HSE06 gives triclinic YSeO₃F [P1̄, triclinic] a calculated E_g (direct) of 5.627 eV and a median optical transition energy E_med of 10.97 eV.
r2SCAN predicts that trigonal LiIrS₂ [P3̄m1, trigonal] has a calculated E_g (direct) of 1.583 eV.
HSE06 gives trigonal In₂Al₄As₃P₃ [P3m1, trigonal] (under biaxial strain of +1.5% in the (0001) plane) a calculated E_g (direct) of 1.820 eV, a m_h* (harmonic average over directions) of 0.294 m0, a strain-induced change in total energy of 5.121 meV atom⁻¹ and an average in-plane stress (σ_xx + σ_yy)/2 (tensile > 0) of 2.310 GPa.
HSE06 gives MgB2GeO6 [R-3] (+1.5% shear strain between [1-100] and [0001]) a calculated E_g (direct) of 6.812 eV, a m_h* (harmonic average over directions) of 1.467 m0, a strain-induced change in total energy of 0.429 meV atom⁻¹ and a shear stress τ of 1.096 GPa.
HSE06+D3 predicts that triclinic C₆Cl₈O₄ [P1̄, triclinic] (at 3 GPa) has a calculated E_g (direct) of 3.437 eV.
PBEsol predicts that trigonal Ge₆SSe₄Te [P3m1, trigonal] has a calculated E_g (direct) of 0.336 eV.
WC predicts that RbZn2Cl5 [C2] has a calculated E_g (direct) of 4.239 eV.
HSE06 gives monoclinic SrMg₃PbN₄ [Cm, monoclinic] (ε_[001] = +1.5%, uniaxial) a calculated E_g (direct) of 1.340 eV.